{"compound": "(100) YbCu2Si2 surface", "space_group": "No. 139", "system": "7.8-Å-thick slab", "method": "DFT (LDA)", "remark": "4f levels left out", "calculated energy band gap [eV]": 0.00, "expt.": "bulk YbCu2Si2 (ThCr2Si2 type, I4/mmm): band gap 0 eV (a metal, no gap)"}
{"compound": "TiO2", "space_group": "No. 62", "method": "HSEsol", "calculated energy band gap [eV]": 4.67, "expt.": "TiO2 (phase not stated): band gap 3.0 eV (298 K)"}
{"compound": "Li4CuNBr2", "space_group": "Immm", "system": "(100) surface, 9.1 Å film", "method": "r2SCAN+D4", "calculated energy band gap [eV]": 0.00}
{"compound": "Zn4Al3InN4O4", "space_group": "No. 1", "method": "DFT-HSE06", "calculated energy band gap [eV]": 2.92}
{"compound": "KO3Br", "space_group": "R3m", "method": "DFT (LDA)", "calculated energy band gap [eV]": 2.90}
{"compound": "(101) Ti2Ge surface", "space_group": "No. 140", "system": "11.7-Å-thick slab", "method": "HISS", "calculated energy band gap [eV]": 0.00}
{"compound": "(110) Mg2AuAg surface", "space_group": "No. 225", "system": "13.8-Å-thick slab", "method": "DFT-PBEsol", "calculated energy band gap [eV]": 0.00}
{"compound": "(110) Pt3Cu2 surface", "space_group": "No. 83", "system": "8.6-Å-thick slab", "method": "DFT-r2SCAN", "calculated energy band gap [eV]": 0.00}
{"compound": "(100) SrCuGaSi2 surface", "space_group": "No. 119", "system": "4.3-Å-thick slab", "method": "HSEsol", "calculated energy band gap [eV]": 0.00}
{"compound": "La2AgAu", "space_group": "No. 31", "method": "SCAN", "calculated energy band gap [eV]": 0.00}
{"compound": "NbWO5", "space_group": "No. 129", "method": "DFT-HSE06", "calculated energy band gap [eV]": 0.00}
{"compound": "CuMnO2F2", "space_group": "No. 65", "method": "HSEsol", "calculated energy band gap [eV]": 0.00}
{"compound": "Lu3ScNb4Si4", "space_group": "I4mm", "method": "DFT-HSE06", "calculated energy band gap [eV]": 0.00}
{"compound": "(010) CaMg5Ag2 surface", "space_group": "No. 71", "system": "8.7-Å-thick slab", "method": "r2SCAN+D3(BJ)-ATM", "calculated energy band gap [eV]": 0.00}
{"compound": "(11-20) Cd4ZnS4Se surface", "space_group": "No. 160", "system": "8.2-Å-thick slab", "method": "sX-LDA", "calculated energy band gap [eV]": 2.35}
{"compound": "HfZrSe3", "space_group": "No. 148", "method": "DFT-r2SCAN", "calculated energy band gap [eV]": 0.00}